First-principles data

crystal & space group & method & result \\
\hline
TiTaB4 (titanium tantalum boride) & P6/mmm, #191 & r2SCAN meta-GGA & Bader partial charge averaged over Ti sites 1.51 e; Bader partial charge averaged over Ta sites 1.53 e; Bader partial charge averaged over B sites -0.76 e \\
Sc4CoBi intermetallic & C2/c, #15 & r2SCAN meta-GGA & PDOS(EF) of scandium 3d orbitals per eV per atom of Sc 0.54; PDOS(EF) of cobalt 3d orbitals per eV per atom of Co 0.15; PDOS(EF) of bismuth 6s orbitals per eV per atom of Bi 0.007; PDOS(EF) of bismuth 6p orbitals per eV per atom of Bi 0.054 \\
Sr3LaTi2O8 (strontium lanthanum titanium oxide) & P1, #1 & r2SCAN+U & Vzz at the La nucleus -12.6 ×10²¹ V/m²; (Vxx − Vyy)/Vzz at the La site 0.30; La NQCC (absolute value) 62.6 MHz; highest ν_NQR(La) 13.3 MHz \\
Zr3Co3Ge3H2 & P-62m, #189 & r2SCAN meta-GGA & formation energy per atom -0.57 eV atom⁻¹ \\
Mg2CoRh9 & P4/mmm & r2SCAN meta-GGA & magnetization M 0.00 μ_B/atom \\
Mg4PdAg2In intermetallic & R-3m, #166 & r2SCAN meta-GGA & stiffness matrix element C11 126 GPa; stiffness matrix element C12 52.4 GPa; stiffness matrix element C13 33.2 GPa; stiffness matrix element C33 132 GPa; stiffness matrix element C44 26.2 GPa; stiffness matrix element C14 -20.9 GPa \\
Ag8P (silver phosphide) & I4/mmm, #139 & r2SCAN meta-GGA & 450 nm reflectance 63 %; 550 nm reflectance 66 %; 633 nm reflectance 71 %; 650 nm reflectance 72 % \\
Mo3Cr intermetallic & Cmmm, #65 & r2SCAN meta-GGA & per-atom electron population of the occupied Mo(4d) states 5.2; EF-referenced center of mass of the occupied Mo 4d partial DOS -2.90 eV; per-atom electron population of the occupied Cr(3d) states 5.0; EF-referenced center of mass of the occupied Cr 3d partial DOS -2.36 eV \\
Sr6CaMg5 & Cmmm & r2SCAN meta-GGA & plasma frequency 2.81 eV; rms Fermi velocity ⟨v_F²⟩^(1/2) 3.42 ×10⁵ m/s; ρ0λ product 23.7 ×10⁻¹⁶ Ω m²; minimum unscreened plasma frequency 2.61 eV; largest principal plasma frequency 3.11 eV; ρλ product along the best axis 19.5 ×10⁻¹⁶ Ω m² \\
Pr2(C2O4)(HPO3)2·4H2O & P-1, #2 & r2SCAN meta-GGA & B/G 2.02; longitudinal wave speed cL 4.64 km s⁻¹; transverse wave speed cT 2.53 km s⁻¹; average speed of sound 2.83 km s⁻¹; Debye characteristic temperature 374 K; minimum lattice thermal conductivity 1.1 W/(m K) \\
ZnIn5 & P-6m2 & r2SCAN meta-GGA & PDOS(EF) of zinc 3d orbitals per eV per atom of Zn 0.007; PDOS(EF) of indium 5s orbitals per eV per atom of In 0.13; PDOS(EF) of indium 5p orbitals per eV per atom of In 0.33 \\
La2SnO2 (lanthanum tin oxide) & I4/mmm, #139 & HSE06 hybrid DFT & theoretical bandgap 0.00 eV \\
C12H10CdCl2N6S2 & P2/c, #13 & r2SCAN+rVV10 & Bader volume averaged over Cd sites 15.5 Å^3; Bader volume averaged over C sites 10.2 Å^3; Bader volume averaged over N sites 15.7 Å^3; Bader volume averaged over H sites 4.8 Å^3; Bader volume averaged over S sites 31.8 Å^3; Bader volume averaged over Cl sites 32.2 Å^3 \\
Fe3Pd2 intermetallic & P4/mmm, #123 & r2SCAN meta-GGA & Bader volume averaged over Fe sites 11.4 Å^3; Bader volume averaged over Pd sites 16.4 Å^3 \\
SrPuO2(SeO3)2 & P-1, #2 & r2SCAN meta-GGA & magnitude of the Pu spin magnetic moment with spin-orbit coupling 1.52 μB; total spin magnetic moment with spin-orbit coupling 1.87 μB per formula unit \\
CeSe2Br2 & P-1, #2 & r2SCAN+rVV10 & average volume per atom 31.3 A^3/atom \\
Eu2SnO4 (europium tin oxide) & Pbam, #55 & r2SCAN meta-GGA & μ0M 1.59 T; electron spin polarisation at εF 92 % \\
Ca4Pt3Ag intermetallic & R-3m, #166 & r2SCAN meta-GGA & bulk modulus B 68 GPa \\
Ba2PdBr6 (barium palladium bromide) & P21/c, #14 & r2SCAN+rVV10 shifted to the HSE06 gap & static index of refraction (electronic only) 2.01; high-frequency dielectric constant ε∞ 4.05; index of refraction n for 589 nm light 2.16; birefringence in the long-wavelength limit 0.174; Δn at 589 nm 0.290; direct absorption onset at α = 1 μm⁻¹ 2.36 eV \\
C11H15NO2 & P21, #4 & r2SCAN+rVV10 & Bader volume averaged over C sites 9.3 Å^3; Bader volume averaged over H sites 5.9 Å^3; Bader volume averaged over O sites 15.8 Å^3; Bader volume averaged over N sites 9.4 Å^3 \\
Tl2Ba3PuO9 (thallium barium plutonium oxide) & P-3m1, #164 & r2SCAN meta-GGA & effective density of states at the valence band edge at 300 K 1.3e+20 per cm³; energy separation to the next valence band of the same spin 0.49 eV; separation of the valence-band edges of the two spin channels 0.39 eV \\
CaLa5P6 (calcium lanthanum phosphide) & C2/m, #12 & r2SCAN+rVV10 & plasma frequency 2.42 eV; rms Fermi velocity ⟨v_F²⟩^(1/2) 3.04 ×10⁵ m/s; ρ0λ product 28.1 ×10⁻¹⁶ Ω m²; minimum unscreened plasma frequency 2.33 eV; largest principal plasma frequency 2.56 eV; ρλ product along the best axis 24.8 ×10⁻¹⁶ Ω m² \\
LiCu3ZrSe4 (lithium copper zirconium selenide) & P-43m, #215 & r2SCAN + spin-orbit coupling & ΔSO 0.032 eV; spin-splitting energy ΔE (VB) 0.00 meV; conduction-band spin splitting 0.00 meV \\
Ca6Pt2O & P21/c & r2SCAN meta-GGA & N(EF) 0.32 per eV per atom \\
Ba2ZrSe4 & P21/m & r2SCAN+rVV10 & hole effective mass along [010] 0.51 m_e; hole mass 2° off [10−1] 2.9 m_e; hole mass 11° off [101] 4.4 m_e \\
Cs3Au2Br11 (cesium gold bromide) & P21/c, #14 & r2SCAN meta-GGA & r²SCAN bandgap excluding SOC 1.45 eV \\
CuTiTe2 & P21/m & r2SCAN meta-GGA & magnetization M 0.25 μ_B/atom \\
NaUTiO5 & C2/c & r2SCAN+U & average volume per atom 16.1 A^3/atom \\
LiTiP2O7 & P21 & r2SCAN+U shifted to the HSE06 gap & refractive index at 589 nm at 42° to the c axis 1.64; nb(589 nm) 1.67; 589 nm refractive index along an indicatrix axis inclined at 24° to a 1.67 \\
Ti3NbCo2 & P4/mmm & r2SCAN meta-GGA & bulk modulus B 152 GPa \\
Mn3Al intermetallic & Fm-3m, #225 & r2SCAN meta-GGA & CIELAB lightness L* 66; a* 5; b* value -8; CIE 1976 a,b chroma 9 \\
CrV2(PO4)3 & C2/c, #15 & r2SCAN+U & electron effective mass for density of states calculations 13 m_e; effective density of states for electrons at T = 300 K 1.2e+21 per cm³; separation between the lowest conduction band and the next one of the same spin 0.08 eV; effective mass of a hole (m*h) 18 m_e; density-of-states mass md* for holes 15 m_e; effective density of states at the valence band edge at 300 K 1.4e+21 per cm³ \\